DFT results

1. BaMg2Zn2Si3 (P-4m2), neutral Zn vacancy, 32-atom cell: r²SCAN D(E) averaged from about 0.4 eV below to about 0.4 eV above E_F 0.215 states/eV per atom
2. hexagonal CdH2O2, atomically thin sheet, 1-layer: rev-vdW-DF2 electron affinity χ 2.50 eV
3. Ta3HfNbC5 (Cm): PW91 (remark: doubtful: it includes the strain energy of another functional's geometry) Ta3Nb2C5–Ta3Hf2C5 mixing energy (Cm endmembers as reference) 2.143 meV/atom
4. Cl3CsTi (Pm-3m, No. 221): RPBE (remark: not the ground state) calculated electronic band gap 0.00 eV
5. Fe3Co2 (R-3m), (0001) surface, 4.1 Å film: DFT-LDA (remark: doubtful) D(E) averaged from about 0.2 eV below to about 0.2 eV above E_F 0.965 states/eV per atom, degree of spin polarisation around E_F -38.46 %
6. B1 AlN, (0 0 1) slab, t_film = 16.2 Å: PBE+D4 electron affinity χ 1.25 eV [observed: AlN (wurtzite, P63mc): electron affinity = 1.9 eV (298 K)]
7. InScSe3 (P3m1, No. 156), atomically thin sheet, 1-layer: HSE calculated direct gap E_g,dir 1.580 eV
8. ordered Hf0.5Ti0.5S2 (P-3m1, No. 164): r2SCAN+D3(BJ) unit-cell parameter a 3.523 Å, unit-cell parameter c 11.53 Å
9. BrCl2CsCu (Cmcm, No. 63), (1 0 0) slab, t_film = 14.5 Å: GGA-PBEsol D(E) averaged from about 0.2 eV below to about 0.2 eV above E_F 0.671 states/eV per atom, degree of spin polarisation around E_F -80.76 %, maximum site-projected spin moment 0.526 Bohr magnetons
10. O4SiZn2 (Pbam, No. 55): GGA-PBEsol low-frequency dielectric constant 16.3 [observed: O4SiZn2 (willemite, R-3): static permittivity = 6.5 (ceramic, microwave frequency, up to 97% dense, sintered at 1340 C)]
11. Ba2CaWO6 (I4/m), neutral O vacancy (6-fold site), 30-atom cell: GGA-PBEsol (remark: doubtful) total spin moment m_s of the cell 0.311 Bohr magnetons, maximum site-projected spin moment 0.063 Bohr magnetons
12. GaN3Sc2 (P-3m1, No. 164), (10-10) slab, t_film = 5.5 Å: PW91 ionisation energy 5.46 eV
13. PdSSe (P21/c, No. 14), (0 0 1) slab, t_film = 11.4 Å: GGA-PBEsol γ_surf 0.70 J m-2
14. CoNi2S4 (I41/amd, No. 141), Ag_Co defect, 1-in-4 replacement: LAK (remark: doubtful: it includes the strain energy of another functional's geometry) substitution energy E_sub 0.53 eV
15. As3GaIn4P2 (R3m, No. 160), (11-20) slab, t_film = 8.4 Å: GGA-PBEsol ionisation energy 5.06 eV
16. MoSe2Te2W (P3m1, No. 156), neutral Mo_W defect, biaxially strained by +2.25% in the (0001) plane, cell of 24 atoms: rev-vdW-DF2 average outward movement of the atoms coordinating the defect site -0.001 Å, largest displacement of a host atom 0.008 Å
17. AgAl3Na2O6 (C2/m, No. 12): r2SCAN+D4 (remark: doubtful: the cell and its end members may not have kept one structure) NaAlO2–AgAlO2 mixing energy (R-3m endmembers as reference) 36.52 meV/atom
18. TaHfSe4 (P2/m), sheet, 2 layers: DFT-LDA E_vac − E_F 5.14 eV
19. O4TaY (I-4m2, No. 119), neutral V_O defect (next to 1 Ta and 2 Y), 30-site supercell: r²SCAN (remark: doubtful) total spin moment m_s of the cell 0.222 Bohr magnetons, maximum site-projected spin moment 0.032 Bohr magnetons
20. PdRuSi4 (R-3m, No. 166), (11-20) slab, t_film = 4.0 Å: GGA-PBEsol avg. NN distance r_NN 2.397 Å, distance between the top and bottom atomic planes of the slab 2.343 Å, minimum interatomic distance 2.320 Å
21. NbS8TaW2 (P1, No. 1), Mo_W defect (site 2 of 2), 1-in-4 replacement: PET-MAD-S 1.6 (machine-learned potential) (remark: doubtful: it includes the strain energy of another functional's geometry) substitution energy E_sub -0.20 eV
22. Ba2O6SnTi (P4/mmm, No. 123): GGA-PBE unit-cell parameter a 4.119 Å, unit-cell parameter c 8.197 Å, D_calc 6.413 g/cm3, avg. NN distance r_NN 2.193 Å, avg. distance from Ti to its 6 NNs 2.029 Å
23. In8SSe3Te4, atomically thin sheet: GGA-PBEsol (remark: doubtful) electron affinity χ 4.21 eV
24. L12 Ag3Mg, (1 1 1) slab, t_film = 4.7 Å: DFT-LDA (remark: doubtful: it includes the strain energy of another functional's geometry) γ_surf 1.07 J m-2